First-principles data

formula & symmetry & case & experiment & theory & remark & electron effective mass [electron masses] \\
\hline
Pb$_2$ScNbO$_6$ & No. 123 & on the lattice of Ca2ScNbO6 & - & DFT (PBE) & doubtful & 0.44 \\
NaLiBi$_2$O$_6$ & No. 146 & - & - & PW91 & - & 0.54 \\
Ba$_2$ZrPbO$_6$ & No. 225 & -2% biaxial strain in the (001) plane & - & PBE+rVV10L & - & 0.37 \\
KScTi$_2$O$_6$ & No. 38 & on the lattice of KScZr2O6 & - & PBE+U & doubtful & 4.21 \\
rock-salt BaSe & Fm-3m & at 1.5 GPa & - & r2SCAN meta-GGA & - & 0.40 \\
GaB3N2P2 & Pmm2 & at 4 GPa & - & DFT-LDA & - & 0.44 \\
CdZnS2 & P63mc & +2% biaxial strain in the (10-10) plane & - & DFT (PBEsol) & - & 0.13 \\
YAlO3 & R32 & - & - & DFT (PBE) & - & 0.48 \\
Hf$_2$ZrSiO$_8$ & No. 3 & - & - & PBE+U & - & 0.93 \\
SnMgS2 & P4mm & - & - & DFT-LDA & - & 0.35 \\
MgCd3Zn3O7 & Cm & -0.8% uniaxial strain along [001] & - & revPBE+D3 & - & 0.13 \\
Zn2As2O7 & C2/m & +2% biaxial strain in the (010) plane, other dimensions held & - & DFT (PBEsol) & - & 0.26 \\
HfZr$_3$S$_8$ & No. 1 & -0.8% uniaxial strain along [100] & - & DFT (PBE) & - & 0.64 \\
rutile TiO$_2$ & No. 136 & +4.5% shear strain between [001] and [100] & unstrained TiO2 (anatase, I41/amd): electron mass 1 m_e (approximate) & r2SCAN meta-GGA & doubtful & 0.86 \\
InGaScAlO$_6$ & No. 8 & +1.5% biaxial strain in the (001) plane, other dimensions held & - & DFT (PBEsol) & - & 0.31 \\
ScAlN$_2$O$_8$ & No. 5 & - & - & SCAN & doubtful & 3.89 \\
SnGeBi$_4$Te$_8$ & - & 2D sheet & - & GLLB-SC & - & 0.12 \\
SnSSe & No. 9 & +1.6% uniaxial strain along [010], other dimensions held & - & GLLB-SC & - & 0.37 \\
cinnabar (HgS) & No. 154 & -3% biaxial strain in the (0001) plane, other dimensions held & unstrained HgS (β, F-43m): electron mass 0.028 m_e & PBE+D3(BJ) & - & 0.67 \\
GeSi$_5$N$_8$ & No. 6 & -1% biaxial strain in the (010) plane & - & rev-vdW-DF2 & - & 0.49 \\
inverse spinel Mg$_2$SnO$_4$ & No. 74 & +4.5% shear strain between [010] and [001] & - & LAK & - & 0.32 \\
InGaSe$_2$ & No. 156 & -0.75% biaxial strain in the (0001) plane & - & PBEsol+D3(BJ) & - & 0.10 \\
TeSnO$_4$ & No. 65 & - & - & LDA+U & - & 0.44 \\
Li$_2$TaAsO$_6$ & No. 146 & - & - & vdW-DF & - & 0.72 \\
PbZnSSe & R3m & - & - & DFT (PBEsol) & - & 0.45 \\
RbNaAu$_6$S$_4$ & No. 8 & - & - & DFT (PBEsol) & - & 0.35 \\
SnSe & No. 63 & - & - & LDA (VWN) & - & 0.22 \\
BaO & No. 129 & on the lattice of PbO & unstrained BaO (phase not stated): electron mass 0.86 m_e (500 to 700 K, polaron, Hall mobility) & r²SCAN+D3(BJ) & - & 0.52 \\
ScLuO$_3$ & No. 12 & - & - & mBJ & - & 1.71 \\
HfZrSi$_8$C$_{10}$ & No. 8 & - & - & DFT (PBE) & - & 0.36 \\
LuAlSi$_2$O$_7$ & No. 15 & on the lattice of LuScSi2O7 & - & DFT (PBEsol) & - & 0.41 \\
Ti$_2$Pt$_2$GeSi & No. 160 & +1% biaxial strain in the (11-20) plane & - & PW91 & doubtful & 0.53 \\